Crystal, Symmetry, Method, Remark, Formation energy [eV/atom]
GaAl₃P₃N, "Amm2, No. 38", BEEF-vdW, -, -0.52
HfRu₂P₂, "I4/mmm, No. 139", LDA, -, -0.87
Ba₂Cu₂O₃, "C2/m, No. 12", MACE-MPA-0+D3(BJ) (machine-learned potential), -, -1.75
LuHf₂Ir₃Co₃In₃, "Imm2, No. 44", r²SCAN, not the ground state, -0.53
Hf₂Sn₃S₁₀, "P3̄m1, No. 164", r²SCAN+D3(BJ), -, -1.12
Zr₆AlSn, "P4/mmm, No. 123", PBEsol, -, -0.37
WAgGa₂, "P4/mmm, No. 123", LDA, -, 0.16
CdHgZn₂Te₄, "P4̄2m, No. 111", MS2, doubtful: it includes the strain energy of another functional's geometry, -0.33